DFT results

hexagonal LiNbS2 in P-6m2 was studied in PBEsol, where its hole mass (harmonic mean over directions) equals 0.676 m_e, its shear modulus (Hill average) equals 28.53 GPa, its Young's modulus (Hill average) equals 77.28 GPa, its elastic constant C11 equals 195.2 GPa and its elastic constant C12 equals 47.26 GPa. Within PBEsol, trigonal CdZn5SSe5 in P3m1 (-2.4% uniaxial deformation along [11-20], cell otherwise fixed) is found to have a hole mass (harmonic mean over directions) of 0.279 m_e, an energy relative to the unstrained cell of 4.609 meV/atom and a uniaxial stress, positive in tension of -2.512 GPa. rhombohedral K5CuAs2 in R-3m was studied in r²SCAN (remark: doubtful), where its hole mass (harmonic mean over directions) equals 1.451 m_e. orthorhombic PbCd4Se5 in Imm2 (-1.5% uniaxial strain parallel to [001]) was studied in r²SCAN, where its hole mass (harmonic mean over directions) equals 2.596 m_e, its energy relative to the unstrained cell equals 0.392 meV/atom and its uniaxial stress, positive in tension equals -0.221 GPa. Within rMGGAC, monoclinic P4SO6 in P2_1/c (at 3 GPa) is found to have a hole mass (harmonic mean over directions) of 0.724 m_e. Within SCAN, Sr3Ga3Ge2TaO14 in P321 (remark: doubtful) is found to have a hole mass (harmonic mean over directions) of 3.304 m_e. monoclinic ordered Al1.5Ga0.5Se3 in Cm (+3% biaxial strain parallel to (001), zero out-of-plane strain) was studied in GLLB-SC, where its hole mass (harmonic mean over directions) equals 0.675 m_e. rhombohedral Pb3CdSe2Te2 in R-3m (cell parameters taken from Pb3ZnSe2Te2) was studied in PBEsol, where its hole mass (harmonic mean over directions) equals 0.481 m_e. Within r²SCAN+D4, monoclinic C2H12Ga2N2 in P2_1/c (at 2 GPa) (remark: doubtful) is found to have a hole mass (harmonic mean over directions) of 2.172 m_e. Within vdW-DF-C09, monoclinic CH4N2S in P2_1/c (at 4 GPa) is found to have a hole mass (harmonic mean over directions) of 1.868 m_e. Within rev-vdW-DF2, triclinic P8Se11O in P1 (remark: doubtful) is found to have a hole mass (harmonic mean over directions) of 0.923 m_e. C4H8N2O3 in P21 (at 3 GPa) was studied in SCAN, where its hole mass (harmonic mean over directions) equals 2.114 m_e. orthorhombic MgHgZnTe3 in Imm2 ([010], [001] shear strain component = +5.4%) was studied in vdW-DF-C09, where its hole mass (harmonic mean over directions) equals 0.203 m_e. Within r²SCAN+D3(BJ), trigonal S in P3_221 is found to have a hole mass (harmonic mean over directions) of 1.453 m_e. Within WC, monoclinic ordered PbMg0.5Zn0.5Te2 in Pm is found to have a hole mass (harmonic mean over directions) of 0.477 m_e. Within PBEsol, monoclinic MgCd2Te3 in Cc (+1% uniaxial strain parallel to [010]) is found to have a hole mass (harmonic mean over directions) of 0.246 m_e, an energy relative to the unstrained cell of 0.351 meV/atom and a uniaxial stress, positive in tension of 0.372 GPa. Within r²SCAN, monoclinic Cs2RbTaS2Se2 in P2 is found to have a hole mass (harmonic mean over directions) of 1.901 m_e and an energy relative to the Fmm2 order of -2.431 meV/atom. Within PBEsol, scheelite LuNbO4 in I4_1/a (+2.4% biaxial strain parallel to (001), zero out-of-plane strain) (remark: doubtful) is found to have a hole mass (harmonic mean over directions) of 2.075 m_e. Within LDA, La3CuPbS7 in P63 is found to have a hole mass (harmonic mean over directions) of 1.083 m_e. monoclinic Pb2SnZnS4 in Pm (at 8 GPa) was studied in r²SCAN, where its hole mass (harmonic mean over directions) equals 0.400 m_e. Within r²SCAN, orthorhombic K2PdH3Cl in Amm2 (remark: doubtful) is found to have a hole mass (harmonic mean over directions) of 1.014 m_e. alpha-NiMoO4 in C2/m (+0.8% (100) biaxial strain) was studied in HSE06 (remark: doubtful), where its hole mass (harmonic mean over directions) equals 1.755 m_e. K2CeAg2S4 in C2/m (-1.5% uniaxial strain along [001]) was studied in r²SCAN (remark: doubtful), where its hole mass (harmonic mean over directions) equals 1.124 m_e. Within TASK, orthorhombic CH2ClI in Pna2_1 (at 4 GPa) is found to have a hole mass (harmonic mean over directions) of 1.425 m_e.